DFT results

pristine (-111) facet of m-ZrO2, F atom (bonded to Zr of the surface) of reacted WF6 (split into F5W (on O and Zr) and F (on Zr)), coverage 0.75 per nm² by r2SCAN on r2SCAN+rVV10 geometries (remark: other products may be lower) -> ground-state partial charge on F from Bader analysis -0.68 e, Bader atomic charge q(F) in the core-hole final state, hole charge counted 0.03 e, Bader electrons gained by the adsorbate upon core-hole creation (overestimates the charge transfer) 0.26
bare α-Al2O3(0001), F atom (bonded to Al of the surface) of reacted CF2 (split into CF (on Al and O) and F (on Al)), coverage 0.73 per nm² by r2SCAN on r2SCAN+rVV10 geometries (remark: other products may be lower) -> ground-state partial charge on F from Bader analysis -0.86 e, Bader atomic charge q(F) in the core-hole final state, hole charge counted 0.01 e, Bader electrons gained by the adsorbate upon core-hole creation (overestimates the charge transfer) 0.13
H/Ru(0001) (1 ML, fcc hollow), F atom (bonded to 3 Ru of the surface) of reacted XeF2 (split into Xe (with no bond to the surface), F (on Ru) and HF (with H from the slab, with no bond to the surface)), coverage 0.99 per nm² by r2SCAN on r2SCAN+rVV10 geometries (remark: other products may be lower) -> ground-state partial charge on F from Bader analysis -0.64 e, Bader atomic charge q(F) in the core-hole final state, hole charge counted -0.05 e, Bader electrons gained by the adsorbate upon core-hole creation (overestimates the charge transfer) 0.42
fluorinated anatase TiO2(001), with 4.7 terminal F per nm², surface F atom (bonded to Ti; level with the surface's top heavy atom; one of 6 alike) by r2SCAN on r2SCAN+rVV10 geometries (remark: the real surface's full reconstruction is left out) -> ground-state partial charge on F from Bader analysis -0.58 e, Bader atomic charge q(F) in the core-hole final state, hole charge counted 0.06 e
pristine C54 TiSi2(001), F atom (bonded to C, and to Ti of the surface) of intact adsorbed hexafluoroacetylacetone (enol), coverage 0.64 per nm² by r2SCAN on r2SCAN+rVV10 geometries (remark: the thin slab distorts; the surface is metastable, as it has a lower form) -> ground-state partial charge on F from Bader analysis -0.69 e, Bader atomic charge q(F) in the core-hole final state, hole charge counted 0.00 e, Bader electrons gained by the adsorbate upon core-hole creation (overestimates the charge transfer) 0.39
an extra F atom in amorphous TaN, in one cell, at the most stable site, with nearby atoms Ta 2.11, Ta 2.12, Ta 2.49 Å away by DFT (r2SCAN) (remark: a learned potential made the glass) -> F Bader charge -0.80 e, approximate partial atomic volume of fluorine 9.4 Å^3, largest shift in a host atom's position (one nitrogen atom) 1.25 Å
Cu(111) (clean surface), F atom (bonded to Ge, and to Cu of the surface; F-Ge 1.82 Å, F-surface Cu 2.11 Å) of intact adsorbed GeF4, coverage 1.14 per nm² by r2SCAN on r2SCAN+rVV10 geometries (remark: at best metastable, as a reacted form is lower) -> ground-state partial charge on F from Bader analysis -0.72 e, Bader atomic charge q(F) in the core-hole final state, hole charge counted -0.04 e, Bader electrons gained by the adsorbate upon core-hole creation (overestimates the charge transfer) 0.49
one additional F atom incorporated in an amorphous Ta2N matrix, in one cell, at the highest saddle of the easiest endless path, with nearby atoms Ta 2.00, Ta 2.18, N 2.23, Ta 2.39, Ta 2.43 Å away by DFT (r2SCAN) (remark: a learned potential made the glass) -> F Bader charge -0.83 e, approximate partial atomic volume of fluorine 11.2 Å^3, largest shift in a host atom's position (one tantalum atom) 0.59 Å
amorphous InGaZnO4 with 6.9 OH groups/nm², F atom (in F5W; bonded to W, and to Ga of the surface) of the adsorbed product of the step O-H* + WF6 → O-WF5* + HF, coverage 0.86 per nm² by r2SCAN on r2SCAN+rVV10 geometries (remark: one small patch, and a learned potential made the glass; the surface is metastable, as it has a lower form; the product may have lower forms) -> ground-state partial charge on F from Bader analysis -0.70 e, Bader atomic charge q(F) in the core-hole final state, hole charge counted 0.00 e, Bader electrons gained by the adsorbate upon core-hole creation (overestimates the charge transfer) 0.22
bare (010) surface of NiSi (space group Pnma, b < a and b < c), F atom (in C4F6, which has no bond to the surface; bonded to C; F-C 1.30 Å; one of 2 alike) of reacted octafluorocyclobutane (split into C4F6 (with no bond to the surface) and 2 × F (on Si)), coverage 0.89 per nm² by r2SCAN on r2SCAN+rVV10 geometries (remark: the thin slab distorts; the surface is metastable, as it has a lower form; other products may be lower) -> ground-state partial charge on F from Bader analysis -0.66 e
gaseous hexafluoroethane (C2F6), F atom (bonded to C; one of 6 alike), isolated molecule by r2SCAN on r2SCAN+rVV10 geometries -> ground-state partial charge on F from Bader analysis -0.65 e, Bader atomic charge q(F) in the core-hole final state, hole charge counted 0.09 e
p(2×2)-O/Ir(111) (0.25 ML, fcc hollow), F atom (bonded to Ir of the surface; F-surface Ir 1.94 Å) of reacted NF3 (split into NO (with O from the slab, with no bond to the surface) and 3 × F (on Ir)), coverage 0.98 per nm² by r2SCAN on r2SCAN+rVV10 geometries (remark: other products may be lower) -> ground-state partial charge on F from Bader analysis -0.56 e, Bader atomic charge q(F) in the core-hole final state, hole charge counted 0.01 e, Bader electrons gained by the adsorbate upon core-hole creation (overestimates the charge transfer) 0.48